{"compound": "H-elimination step cyclo[C(CH2CH3)CH2CH2CH2CHCH]* → cyclo[C(CH2CH3)CH2CH2CHCHCH]* + H* on an Mo(111) slab", "method": "RPBE//rev-vdW-DF2", "Ea from the adsorbed reactant [eV]": 0.27}
{"compound": "the reaction CH3NHC* → CH3NC* + H* on Co(0001)", "method": "r²SCAN+rVV10//rev-vdW-DF2", "remark": "the same calculation in rev-vdW-DF2 missed its lab check", "Ea from the adsorbed reactant [eV]": 1.14}
{"compound": "the reaction RuH(PF2)(PF3)* → RuH(PF2)* + PF3* on Ru(0001)", "method": "RPBE//rev-vdW-DF2", "remark": "an earlier saddle may be higher", "Ea from the adsorbed reactant [eV]": 0.72}
{"compound": "dissociation of adsorbed CCHNHC into adsorbed CCHNC and H on Ni(111)", "method": "RPBE//rev-vdW-DF2", "Ea from the adsorbed reactant [eV]": 1.65}
{"compound": "transfer of one nitrogen atom from adsorbed MoON to the Mo/N-terminated β-Mo2N(001) surface to leave adsorbed MoO", "method": "r²SCAN+rVV10//rev-vdW-DF2", "remark": "the same calculation in rev-vdW-DF2 missed its lab check", "Ea from the adsorbed reactant [eV]": 1.09}
{"compound": "reaction O2* → 2 O* on Si-terminated MnP-type RhSi(011) (axes b < a < c)", "method": "RPBE//rev-vdW-DF2", "remark": "it probably has a faster way to split", "Ea from the adsorbed reactant [eV]": 0.00, "Ea,app (from the gas-phase reactant) [eV]": -1.65}
{"compound": "surface reaction SiBr2Cl2_ads → SiBr2Cl_ads + Cl_ads on tetragonal MoSi2(110) terminated by both Mo and Si atoms", "method": "optB88-vdW//rev-vdW-DF2", "remark": "the same calculation in rev-vdW-DF2 missed its lab check; the barrier may be too low, as DFT didn't follow the whole path", "Ea from the adsorbed reactant [eV]": 0.36, "Ea,app (from the gas-phase reactant) [eV]": -1.94}
{"compound": "the reaction SiBr2I* → SiBr2* + I* on Si-terminated C49-TiSi2(021) (axes a < c < b)", "method": "r²SCAN+rVV10//rev-vdW-DF2", "remark": "the same calculation in rev-vdW-DF2 missed its lab check; the surface itself rearranges; a bond is so stretched that an adsorbate may be little more than its pieces; a lower path, on which other bonds change too, may exist; the barrier may be far too high, as the path may not begin at the reactant's lowest pose", "Ea from the adsorbed reactant [eV]": 0.36}